the aqueous cleavage of the In-Sb bond of In(OH)2(H2O)-SbH2 (a cluster model of InSb) by H3PO4, 3 further explicit waters, etchant at 1 mol/L, a path on which the metal first binds the new group | PBE0-D3(BJ)/SMD//B3LYP-D4 (remark: this method missed its lab check; the metal has fewer neighbors than in many solids, so may react far more easily than its film; the metal may hold too few waters; ωB97M-V's barriers on metals are below measured ones) | Gibbs free energy of activation ΔG‡ at 25 °C for the greatest climb from the reactants or any previously reached minimum 114.4 kJ mol⁻¹ | log10 of the Eyring rate constant per bond (s⁻¹) at 25 °C and 1 M etchant -7.2
Si, interstitial W atom (W_i) | r²SCAN (remark: may be far off, from a poor partition) | Bader charge of the W atom in charge state +2 0.28 e | Bader charge of the W atom in charge state +1 0.14 e | Bader charge of the W atom in charge state 0 0.06 e
monoclinic (P21/c) HfO2 with Al on 12.5% of the cation sites and compensating vacancies on 3.12% of the O sites, with the dopants clustered on neighbouring sites, unstrained Hf28Al4O62 supercell | r²SCAN (remark: not checked against measurements) | total energy relative to the ferroelectric orthorhombic phase (Pca21) -44.7 meV per formula unit
O vacancy with 2 added H atoms near the amorphous Al2O3/bixbyite In2O3(001) interface, in bixbyite In2O3, 7.3 Å from interface 1 | HSE06 (remark: one site in one model; the passivant doesn't stay bonded at the defect; an unsure charge correction; this method missed its lab check) | position of the +4/+2 defect level above the bixbyite In2O3 valence band maximum 2.33 eV
m-ZrO2, Sn-on-Zr substitution (SnZr), neutral defect, directionally averaged | HSE06 (partly with r2SCAN force constants) + T-matrix and Boltzmann transport (remark: the same calculation in r2SCAN missed its lab check; the host's anharmonic force constants fit less well than usual) | lattice thermal conductivity κ_L (300 K, 1e17 defects/cm³) 11.1 W/(m·K) | lattice thermal conductivity at 300 K for a defect concentration of 1 × 10¹⁸ cm⁻³ 11.1 W/(m·K) | lattice thermal conductivity at 300 K for a defect concentration of 1 × 10¹⁹ cm⁻³ 11.0 W/(m·K) | 300 K lattice thermal conductivity at a defect density of 1E20 cm-3 10.1 W/(m·K) | phononic thermal conductivity at 300 K with 1 × 10²¹ defects per cubic centimetre 7.11 W/(m·K)
CH3C(CH2)OH adsorbed on Co(0001) | rev-vdW-DF2 | change in zero-point energy upon adsorption -0.03 eV | net charge of the adsorbed species by Bader analysis -0.35 e | adsorption-induced work function shift Δφ for a surface area of 0.85 nm² per adsorbate -0.99 eV | upper end of the adsorbate's harmonic vibrational spectrum 3515 1/cm
SrCuP in P63/mmc, cell and coordinates from the r²SCAN meta-GGA | r2SCAN + Boltzmann transport with a constant mean free path (remark: this method missed its lab check; its Fermi surface is small, so slight doping could change this greatly; it has a gap, or nearly one, in some functional, so may be no metal; the mean Hall coefficient's sign depends on the scattering that is assumed; the bands' parts of the mean Hall coefficient nearly cancel, so unequal scattering could change even its sign; so anisotropic that a polycrystal's value can lie far from the mean) | low-field Hall coefficient R_0 for H ∥ a at T = 295 K -70.7 ×10⁻¹⁰ m³/C | ordinary Hall resistivity per unit field ρ_H/B at 295 K for weak B along c (negative for electron-like conduction) 114 ×10⁻¹⁰ m³/C | directionally averaged low-field Hall coefficient R_0 at T = 295 K -9.31 ×10⁻¹⁰ m³/C
amorphous In-Zn oxide (In:Zn = 1:2), Zn atom (bonded to 4 O at 1.97 to 2.05 Å), defect-free, quenched sample 1 | HSE06 on r2SCAN geometries (remark: such values missed their lab check; a learned potential made the glass) | ⁶⁷Zn NQCC (C_Q) 17.1 MHz
ferroelectric LiTaO3 in R3c, As-on-Ta substitution (AsTa) | r2SCAN with HSE06 band edges (remark: a further charge may be stable) | most positive stable charge state 1 e | lowest stable net charge -2 e
PtAl in P213, freestanding [110]-oriented nanowire, 1.5 nm in diameter,, Al42Pt42 per period, 84 atoms in total | r²SCAN | broken-bond fraction of the ideal bulk-truncated structure (bulk bonds ≤ 3.12 Å) 18 % | fraction of undercoordinated atoms in the ideal bulk-cut structure 57 %
Mo(CH2CHCH2)Cp(CO)2 adsorbed on Mo(110) precovered with 4.6 NH per nm², slab area 1.75 × 10⁻¹⁴ cm² per cell | rev-vdW-DF2 (remark: this method missed its lab check on clean surfaces) | adsorption energy, with more negative values meaning stronger binding -4.78 eV
C in P63/mmc, decohesion between adjacent (10-10) planes, graphitic phase, cleaved through an atomic plane whose atoms are divided between the two surfaces | r2SCAN+rVV10 (remark: r2SCAN probably overstates the clean faces' magnetism; this cut was chosen for its relaxed work, and a flat one may break fewer bonds) | decohesion energy without relaxation at a separation of 0.15 Å beyond the equilibrium interplanar spacing 0.675 J/m² | decohesion energy without relaxation at a separation of 0.3 Å beyond the equilibrium interplanar spacing 2.110 J/m² | decohesion energy without relaxation at a separation of 0.45 Å beyond the equilibrium interplanar spacing 3.777 J/m² | decohesion energy without relaxation at a separation of 0.6 Å beyond the equilibrium interplanar spacing 5.426 J/m² | decohesion energy without relaxation at a separation of 0.8 Å beyond the equilibrium interplanar spacing 7.397 J/m² | decohesion energy without relaxation at a separation of 1.05 Å beyond the equilibrium interplanar spacing 9.327 J/m²
gas-phase reaction between SiBr4 and CH3 yielding SiBr3 and CH3Br by abstraction | transition-state theory with Eckart tunneling on ωB97M-V//ωB97X-D3(BJ) | log₁₀ of the second-order rate constant (cm³ molecule⁻¹ s⁻¹) in the infinite-pressure limit at 100 °C -25.2 | log₁₀ of the second-order rate constant (cm³ molecule⁻¹ s⁻¹) in the infinite-pressure limit at 200 °C -22.6 | log₁₀ of the second-order rate constant (cm³ molecule⁻¹ s⁻¹) in the infinite-pressure limit at 300 °C -20.8 | log₁₀ of the second-order rate constant (cm³ molecule⁻¹ s⁻¹) in the infinite-pressure limit at 400 °C -19.6
W(CO)5(g) dissociating to W(CO)4(g) and CO(g) | B2GP-PLYP-D3(BJ)//ωB97X-D3(BJ) (remark: not checked against measurements) | bond strength (BDE, 0 K) 1.99 eV
InGaZnO4 in P2/m, Hg-on-Ga substitution (HgGa), ordered cations, ground-state configuration in each charge state | r²SCAN (remark: the supercell may bias an open shell's anisotropy; not checked against measurements) | dE_f/dε for biaxial strain in the (001) plane, tension positive, q = 0 -132 meV/% | strain derivative of the defect formation energy under uniaxial tension along [100], charge state 0 -30 meV/%
4H-SiC in P63mc, interstitial Na atom (Na_i) | r²SCAN | nearest-neighbour Na–C distance, charge state +1 2.09 Å